[r2SCAN+U+rVV10] (H₃O)FeMo₂O₈·2H₂O (P1): distance to the next valence band of its spin = 0.23 eV